Calculated properties

Formula; Case; Method; Remark; Result
InGaZnO4 in the amorphous phase; "O atom (bonded to 2 Ga and 1 Zn; 2.94 Å from the defect) at an O vacancy (charge 0; the missing O was bonded to 2 Ga and 1 Zn; nearest metals Ga at 1.6 Å, Zn at 1.6 Å, Ga at 1.7 Å, Zn at 3.1 Å and In at 3.3 Å)"; HSE06 on r2SCAN geometries; "such values missed their lab check; a learned potential made the glass"; nuclear quadrupole coupling constant C_Q of ¹⁷O 5.47 MHz
hydroxylated α-cristobalite SiO2(101) (single silanols, 4.9 OH/nm²); "O atom (in C9H17N2O3Zr; bonded to C and O; accepting an H bond from O) of the adsorbed product of the step O-Zr(C5H5)(NMe2)2* + O3 → O-Zr(C5H5)(NMe2)(NMeCH2-OOOH)* (earlier: ZrCp(NMe2)3 binds at O-H and loses NMe2 as HNMe2), at a coverage of 0.61/nm²"; r2SCAN ΔSCF on r2SCAN+rVV10 geometries; "its lab check passed, but had no case like this; the product may have lower forms; less sure, as electrons probably drifted into a level that the hole pulls down"; "BE(O 1s) relative to E_vac of the surface prior to adsorption (single-line experimental calibration) 538.93 eV; O 1s relative binding energy (substrate line set to zero) 0.96 eV; O 1s final-state shift vs. the substrate line -0.96 eV"
crystalline InGaZnO4 (R3m) at a substitutional Sn doping level of 1.4×10²¹/cm³ (In-site fraction 11.1%); non-SOC calculation, crystal with distinct Ga and Zn layers, ordered array of charge-neutral dopants, undoped lattice constants from r2SCAN; TASK on r2SCAN geometries; not checked against measurements; root-mean-square matrix element for electron scattering by dopants, multiplied by the cell volume, at wavevector transfer 0.73 Å⁻¹ and 1.51 eV from the band edge 46 eV Å³
free-standing (101)-cut membrane of rutile-structured TiO2 (P42/mnm) comprising 6 cationic layers; 2 adsorbed NH3 per face in a 2×1 cell (50 Å²); PBEsol on r2SCAN+rVV10 geometries; "not checked against measurements; sensitive to the arrangement of H"; absolute electrostatic potential energy difference between the vacuum regions on either side of the slab 0.00 eV